crystal & symmetry & system & functional & result \\
\hline
tungsten germanide WGe$_{2}$ & I4/mmm & - & LDA & mean density of states in a window of roughly ±0.2 eV centred on E$_{F}$ 0.278 states/eV per atom; mean carrier speed at the Fermi energy 4.668 10⁵ m/s \\
PtTi$_{2}$S$_{4}$Se$_{2}$ & P3m1 & - & LDA & mean density of states in a window of roughly ±0.2 eV centred on E$_{F}$ 0.245 states/eV per atom \\
La-Zn-Ga compound La$_{2}$ZnGa & P4/mmm & - & r2SCAN & mean density of states in a window of roughly ±0.2 eV centred on E$_{F}$ 0.927 states/eV per atom; mean carrier speed at the Fermi energy 2.920 10⁵ m/s; direction-averaged Drude plasma frequency 3.394 eV; ab-plane unscreened plasma frequency 3.117 eV; intraband plasma frequency ω$_{p}$ (E ∥ c) 3.889 eV; (ρλ)_avg over directions 20.56 10⁻¹⁶ Ω m² \\
Zr2BiSb & R3m & - & r2SCAN-L & mean density of states in a window of roughly ±0.2 eV centred on E$_{F}$ 0.330 states/eV per atom; mean carrier speed at the Fermi energy 2.734 10⁵ m/s \\
Ba-Cu-Au compound Ba$_{2}$CuAu & P6$_{3}$/mmc & ε_[1$\bar{1}$00] = -1.5%, uniaxial & PBEsol & mean density of states in a window of roughly ±0.2 eV centred on E$_{F}$ 0.660 states/eV per atom; energy difference ΔE with respect to the unstrained lattice 1.007 meV/atom; tension-positive uniaxial stress -0.575 GPa \\
Sc-Au-Cu compound Sc$_{2}$AuCu & Fm$\bar{3}$m & - & HSE06 & mean density of states in a window of roughly ±0.2 eV centred on E$_{F}$ 0.494 states/eV per atom; mean carrier speed at the Fermi energy 6.004 10⁵ m/s \\
Zr2Ru3Si & R-3m & - & r2SCAN & mean density of states in a window of roughly ±0.2 eV centred on E$_{F}$ 0.947 states/eV per atom; direction-averaged Drude plasma frequency 3.916 eV; ab-plane unscreened plasma frequency 3.527 eV; intraband plasma frequency ω$_{p}$ (E ∥ c) 4.596 eV; (ρλ)_avg over directions 11.08 10⁻¹⁶ Ω m²; bulk resistivity × MFP, basal plane 13.19 10⁻¹⁶ Ω m² \\
lead mercury selenide Pb$_{3}$HgSe$_{4}$ & P4/mmm & - & WC & mean density of states in a window of roughly ±0.2 eV centred on E$_{F}$ 0.170 states/eV per atom \\
Y-Pd-Ga compound YPd$_{2}$Ga & Fm$\bar{3}$m & - & MS2 & mean density of states in a window of roughly ±0.2 eV centred on E$_{F}$ 0.491 states/eV per atom; mean carrier speed at the Fermi energy 6.698 10⁵ m/s \\
barium gallium germanide BaGaGe & P$\bar{6}$m2 & at the lattice parameters of BaAuGe & OFR2 & mean density of states in a window of roughly ±0.2 eV centred on E$_{F}$ 0.521 states/eV per atom; mean carrier speed at the Fermi energy 5.238 10⁵ m/s \\
calcium lanthanum telluride CaLa$_{2}$Te$_{3}$ & P$\bar{3}$m1 & shear strain of +1.8% between the [0001] and [1$\bar{1}$00] directions & LDA & mean density of states in a window of roughly ±0.2 eV centred on E$_{F}$ 0.485 states/eV per atom; energy difference ΔE with respect to the unstrained lattice 1.568 meV/atom; shear stress component 0.890 GPa \\
In2S & C2/m & - & r2SCAN & mean density of states in a window of roughly ±0.2 eV centred on E$_{F}$ 0.207 states/eV per atom \\
Rh-Cu-Al compound Rh$_{2}$CuAl$_{5}$ & Pm & - & BEEF-vdW & mean density of states in a window of roughly ±0.2 eV centred on E$_{F}$ 0.286 states/eV per atom \\
HfZrGe2As2 & P4mm & - & HSE06 & mean density of states in a window of roughly ±0.2 eV centred on E$_{F}$ 0.270 states/eV per atom; G$_{Hill}$ 73.80 GPa; E$_{Hill}$ 184.1 GPa; second-order elastic constant C$_{11}$ 220.7 GPa; second-order elastic constant C$_{12}$ 77.36 GPa; second-order elastic constant C$_{13}$ 62.71 GPa \\
Zr-V-Ag compound ZrVAg & P4/nmm & at a pressure of 7.5 GPa & HSE06 & mean density of states in a window of roughly ±0.2 eV centred on E$_{F}$ 0.586 states/eV per atom \\
YPd5Ga & P4/mmm & on the lattice of YPd5Si & r2SCAN+rVV10 & mean density of states in a window of roughly ±0.2 eV centred on E$_{F}$ 0.324 states/eV per atom \\
titanium gallium carbide Ti$_{2}$GaC & R3m & - & r2SCAN & mean density of states in a window of roughly ±0.2 eV centred on E$_{F}$ 0.293 states/eV per atom; mean carrier speed at the Fermi energy 4.813 10⁵ m/s \\
3R-NbS$_{2}$ & - & (0001) biaxial strain, ε = +0.5% & rVV10 & mean density of states in a window of roughly ±0.2 eV centred on E$_{F}$ 1.017 states/eV per atom; mean carrier speed at the Fermi energy 2.025 10⁵ m/s; energy difference ΔE with respect to the unstrained lattice 0.763 meV/atom; avg. in-plane stress (+ = tension) 1.102 GPa \\
Ti-Mo compound TiMo$_{3}$ & Immm & - & LAK & mean density of states in a window of roughly ±0.2 eV centred on E$_{F}$ 0.630 states/eV per atom; mean carrier speed at the Fermi energy 4.663 10⁵ m/s \\
B8 AlAs & - & (0001) biaxial strain, ε = +2.4% & LDA & mean density of states in a window of roughly ±0.2 eV centred on E$_{F}$ 0.167 states/eV per atom; mean carrier speed at the Fermi energy 7.485 10⁵ m/s; energy difference ΔE with respect to the unstrained lattice 9.243 meV/atom; avg. in-plane stress (+ = tension) 3.759 GPa \\
Cu2HfP2 & P-3m1 & - & vdW-DF3-opt2 & mean density of states in a window of roughly ±0.2 eV centred on E$_{F}$ 0.129 states/eV per atom \\
calcium mercury copper phosphide Ca$_{2}$HgCuP$_{2}$ & P$\bar{6}$m2 & - & LDA & mean density of states in a window of roughly ±0.2 eV centred on E$_{F}$ 0.477 states/eV per atom \\
Sc-Ti-Rh compound Sc$_{2}$TiRh$_{3}$ & P4/mmm & - & PBEsol & mean density of states in a window of roughly ±0.2 eV centred on E$_{F}$ 0.710 states/eV per atom; direction-averaged Drude plasma frequency 4.504 eV; ab-plane unscreened plasma frequency 4.082 eV; intraband plasma frequency ω$_{p}$ (E ∥ c) 5.247 eV; (ρλ)_avg over directions 10.33 10⁻¹⁶ Ω m²; bulk resistivity × MFP, basal plane 11.82 10⁻¹⁶ Ω m² \\
vanadium nickel silicide VNi$_{2}$Si$_{2}$ & I4/mmm & - & PBEsol & mean density of states in a window of roughly ±0.2 eV centred on E$_{F}$ 0.570 states/eV per atom; spin polarization near the Fermi level -11.26 %; largest single-site spin moment (m$_{max}$) 0.758 μB \\